| Formula | Space group | System | Method | Remark | Electron affinity [eV] |
|---|---|---|---|---|---|
| Y2SSe2 | Immm | (010) surface plane, film 11.2 angstroms in thickness | WC | - | 4.18 |
| Pt3PdSe8 | R-3m | two-dimensional crystal, 1 ML | r²SCAN+D3(BJ)-ATM | - | 4.83 |
| CsCl2 | C2/m | (010) surface plane, film 11.8 angstroms in thickness | DFT-PBEsol | - | 3.73 |
| SrGeN2 | P2_1/c | (001) surface plane, film 10.5 angstroms in thickness | DFT-HSE06 | - | 1.34 |
| ZrTeSe4 | C2/m | two-dimensional crystal, 2-layer | TM | - | 4.61 |
| Ba4SbBr5 | C2/m | (110) surface plane, film 19.0 angstroms in thickness | SCAN+rVV10 | - | 2.27 |
| CdZnSSe | Pm | (010) surface, 14.1 Å film | DFT-PBEsol | - | 4.21 |
| InAsF6 | R-3 | (11-20) surface plane, film 7.6 angstroms in thickness | DFT-HSE06 | - | 3.29 |
| SrB2C2 | I4/mcm | (100) surface plane, film 10.8 angstroms in thickness | GAM | - | 2.94 |
| Y2O3 | - | (001) film, about 13 Å thick, with Gd for the outermost Y | DFT-HSE06 | - | 1.27 |
| SrP2 | P2_1/c | (001) surface plane, film 8.9 angstroms in thickness | sX-LDA | doubtful: the cells may differ in a second way, such as a distortion that only some of them made, so their differences needn't come from the stated change | 3.29 |
| Ba2HgO2Br2 | C2/m | (010) surface, 8.5 Å film | HISS+SOC | - | 1.57 |
| Rb5H3Cl2 | C2/m | (010) surface, 8.7 Å film | HSE12s | doubtful: the cells may differ in a second way, such as a distortion that only some of them made, so their differences needn't come from the stated change | 0.73 |
| BiSBr | P2_1/m | two-dimensional crystal, 5-layer | HISS | - | 4.83 |
| K2PbSeTe | P2_1/m | (010) surface plane, film 11.3 angstroms in thickness | DFT-HSE06 | - | 2.40 |
| InGaAs2 | - | (110) slab, slab thickness of about 8 Å | DFT (LDA) | - | 4.03 |